{"formula": "monoclinic tricalcium orthophosphate", "sg": "#14", "xc": "r2SCAN shifted to the HSE06 gap", "refractive index at 589 nm (at 60° from a)": 1.54, "refractive index at 589 nm (at 27° from c)": 1.57, "refractive index at 589 nm (along b)": 1.57, "measured": "refractive index 1.591 (α, at 589 nm, greatest principal value)"}
{"formula": "rhombohedral CeTlS₂", "sg": "#166", "xc": "r2SCAN+rVV10 shifted to the HSE06 gap", "refractive index at 589 nm (across c)": 2.37, "refractive index at 589 nm (along c)": 2.36}
{"formula": "monoclinic MnLi₂Cl₅", "sg": "#8", "xc": "r2SCAN+U shifted to the HSE06 gap", "refractive index at 589 nm (at 9° from c)": 1.68, "refractive index at 589 nm (nearly perpendicular to the bc plane)": 1.97, "refractive index at 589 nm (along b)": 1.97}
{"formula": "monoclinic C₅H₄N₂O₄Zn", "sg": "#14", "xc": "r2SCAN+rVV10 shifted to the HSE06 gap", "refractive index at 589 nm (nearly perpendicular to the ab plane)": 1.61, "refractive index at 589 nm (at 3° from a)": 1.75, "refractive index at 589 nm (along b)": 1.81}
{"formula": "monoclinic K₃PO₃Se", "sg": "#11", "xc": "r2SCAN shifted to the HSE06 gap", "refractive index at 589 nm (at 47° from c)": 1.69, "refractive index at 589 nm (along b)": 1.70, "refractive index at 589 nm (at 33° from a)": 1.82}
{"formula": "monoclinic GeSi₂Se₆", "sg": "#15", "xc": "r2SCAN+rVV10 shifted to the HSE06 gap", "refractive index at 589 nm (at 15° from c)": 2.76, "refractive index at 589 nm (along b)": 2.88, "refractive index at 589 nm (at 12° from a)": 3.00}
{"formula": "triclinic Fe₂BaTlBr₈", "sg": "#1", "xc": "r2SCAN+U+rVV10 shifted to the HSE06 gap", "refractive index at 589 nm (at 33° from b)": 2.04, "refractive index at 589 nm (at 44° from c)": 2.07, "refractive index at 589 nm (at 27° from a)": 2.21}
{"formula": "orthorhombic MgHBr", "sg": "#61", "xc": "r2SCAN+rVV10 shifted to the HSE06 gap", "refractive index at 589 nm (along a)": 1.90, "refractive index at 589 nm (along b)": 1.89, "refractive index at 589 nm (along c)": 1.88}
{"formula": "monoclinic ordered Rb₀.₅K₀.₅PuCl₄", "sg": "#10", "xc": "r2SCAN+rVV10 shifted to the HSE06 gap", "refractive index at 589 nm (at 31° from a)": 1.59, "refractive index at 589 nm (along b)": 1.66, "refractive index at 589 nm (at 30° from c)": 1.67}
{"formula": "Rb2MnZr3S8", "sg": "R3m", "xc": "r2SCAN+rVV10 shifted to the HSE06 gap", "refractive index at 589 nm (across c)": 2.84, "refractive index at 589 nm (along c)": 2.28}
{"formula": "YInSe3", "sg": "P21/m", "xc": "r2SCAN+rVV10 shifted to the HSE06 gap", "refractive index at 589 nm (along b)": 2.62, "refractive index at 589 nm (perpendicular to the ab plane)": 2.69, "refractive index at 589 nm (along a)": 2.91}
{"formula": "K7NbAs4", "sg": "Pmn21", "xc": "r2SCAN+rVV10 shifted to the HSE06 gap", "refractive index at 589 nm (along a)": 3.60, "refractive index at 589 nm (along b)": 3.40, "refractive index at 589 nm (along c)": 3.41}
{"formula": "monoclinic PuAc₂Ba₃N₆", "sg": "#12", "xc": "r2SCAN shifted to the HSE06 gap", "refractive index at 589 nm (at 31° from c)": 2.76, "refractive index at 589 nm (along b)": 3.18, "refractive index at 589 nm (at 50° from a)": 3.31}
{"formula": "orthorhombic MnCa₂P₂", "sg": "#72", "xc": "r2SCAN shifted to the HSE06 gap", "refractive index at 589 nm (along a)": 3.51, "refractive index at 589 nm (along b)": 3.28, "refractive index at 589 nm (along c)": 3.62}
{"formula": "MgCrO3", "sg": "Pnma", "xc": "r2SCAN+U shifted to the HSE06 gap", "refractive index at 589 nm (along a)": 4.17, "refractive index at 589 nm (along b)": 2.78, "refractive index at 589 nm (along c)": 3.34}
{"formula": "monoclinic Zr₂MnNa₂S₆", "sg": "#12", "xc": "r2SCAN shifted to the HSE06 gap", "refractive index at 589 nm (perpendicular to the ab plane)": 2.42, "refractive index at 589 nm (along a)": 2.92, "refractive index at 589 nm (along b)": 3.10}
{"formula": "orthorhombic MnYFrSe₃", "sg": "#63", "xc": "r2SCAN+rVV10 shifted to the HSE06 gap", "refractive index at 589 nm (along a)": 2.45, "refractive index at 589 nm (along b)": 2.27, "refractive index at 589 nm (along c)": 2.49}
{"formula": "BaCuCmTe3", "sg": "Cmcm", "xc": "r2SCAN+rVV10 shifted to the HSE06 gap", "refractive index at 589 nm (along a)": 3.35, "refractive index at 589 nm (along b)": 3.16, "refractive index at 589 nm (along c)": 3.44}
{"formula": "rhombohedral SrMn₃C₄O₁₂", "sg": "#155", "xc": "r2SCAN+U shifted to the HSE06 gap", "refractive index at 589 nm (across c)": 1.79, "refractive index at 589 nm (along c)": 1.59}
{"formula": "monoclinic NbLi₂OF₅", "sg": "#5", "xc": "r2SCAN shifted to the HSE06 gap", "refractive index at 589 nm (along c)": 1.43, "refractive index at 589 nm (perpendicular to the bc plane)": 1.43, "refractive index at 589 nm (along b)": 1.56}
{"formula": "tetragonal ordered K₀.₅Na₀.₅InBr₄", "sg": "#119", "xc": "r2SCAN+rVV10 shifted to the HSE06 gap", "refractive index at 589 nm (across c)": 1.75, "refractive index at 589 nm (along c)": 1.86}
{"formula": "monoclinic PbSnP₂O₈", "sg": "#14", "xc": "r2SCAN shifted to the HSE06 gap", "refractive index at 589 nm (perpendicular to the bc plane)": 1.79, "refractive index at 589 nm (along c)": 1.80, "refractive index at 589 nm (along b)": 1.81}
{"formula": "trigonal Bi₂Ca₂Ba", "sg": "#164", "xc": "r2SCAN shifted to the HSE06 gap+SOC", "refractive index at 589 nm (across c)": 3.25, "refractive index at 589 nm (along c)": 3.98}
{"formula": "monoclinic FrAsCl₆", "sg": "#15", "xc": "r2SCAN+rVV10 shifted to the HSE06 gap", "refractive index at 589 nm (at 35° from c)": 1.94, "refractive index at 589 nm (along b)": 1.95, "refractive index at 589 nm (at 49° from a)": 1.97}
{"formula": "monoclinic C₁₀H₁₃BiI₂O₂", "sg": "#15", "xc": "r2SCAN+rVV10 shifted to the HSE06 gap", "refractive index at 589 nm (at 39° from a)": 1.91, "refractive index at 589 nm (along b)": 1.99, "refractive index at 589 nm (at 13° from c)": 2.21}
{"formula": "tetragonal SnEu₂PbTe₄", "sg": "#123", "xc": "r2SCAN+rVV10 shifted to the HSE06 gap", "refractive index at 589 nm (across c)": 4.62, "refractive index at 589 nm (along c)": 3.83}
{"formula": "tetragonal praseodymium vanadate", "sg": "#141", "xc": "r2SCAN shifted to the HSE06 gap", "refractive index at 589 nm (across c)": 1.99, "refractive index at 589 nm (along c)": 2.16}
{"formula": "rhombohedral MgCaS₂", "sg": "#166", "xc": "r2SCAN shifted to the HSE06 gap", "refractive index at 589 nm (across c)": 2.26, "refractive index at 589 nm (along c)": 2.27}
{"formula": "rhombohedral SnMnNa₂I₆", "sg": "#146", "xc": "r2SCAN+U+rVV10 shifted to the HSE06 gap", "refractive index at 589 nm (across c)": 2.40, "refractive index at 589 nm (along c)": 2.43}
{"formula": "CaNb2O3(PO4)2", "sg": "C2/c", "xc": "r2SCAN shifted to the HSE06 gap", "refractive index at 589 nm (along b)": 1.95, "refractive index at 589 nm (at 39° from c)": 1.97, "refractive index at 589 nm (at 35° from a)": 2.00}
{"formula": "monoclinic BaNaBSe₃", "sg": "#12", "xc": "r2SCAN+rVV10 shifted to the HSE06 gap", "refractive index at 589 nm (at 35° from c)": 2.09, "refractive index at 589 nm (along b)": 2.46, "refractive index at 589 nm (at 20° from a)": 2.46}
{"formula": "CePaAsN2", "sg": "I4mm", "xc": "r2SCAN shifted to the HSE06 gap", "refractive index at 589 nm (across c)": 3.57, "refractive index at 589 nm (along c)": 3.23}